Simulation summary

When hexagonal HfI₃ (space group P6₃/mcm, hexagonal) (geometry optimized at the r²SCAN level) is calculated with PBEsol + Boltzmann transport with a constant mean free path (remark: the same calculation in r2SCAN missed its lab check; without dispersion, so weakly bound layers or chains may lie too far apart; so anisotropic that a polycrystal's value can lie far from the mean), the ordinary low-field Hall coefficient RH for B ∥ a at 295 K (negative for electrons) is -14.5 ×10⁻¹⁰ m³/C, the normal Hall coefficient at 295 K in a weak magnetic field parallel to c (negative for n-type conduction) is -73.3 ×10⁻¹⁰ m³/C and the low-field ordinary Hall constant at 295 K, averaged over field directions (positive if hole-like) is -34.1 ×10⁻¹⁰ m³/C. We ran harmonic transition-state theory on r2SCAN+rVV10//rev-vdW-DF2 on the reaction CH3C* + O* → CH2C* + OH* on Rh(211) (remark: the same calculation in rev-vdW-DF2 missed its lab check on barriers; the slab's lower magnetic state isn't used) and found that its log10 of the forward rate constant in s⁻¹ at 200 °C, per site at unit coverages is 5.0, its log10 of the forward rate constant in s⁻¹ at 300 °C, per site at unit coverages is 6.3, its log10 of the forward rate constant in s⁻¹ at 400 °C, per site at unit coverages is 7.2 and its log10 of the reverse rate coefficient in s⁻¹ per surface site at 300 °C, for unit coverages of the reacting species is 3.3.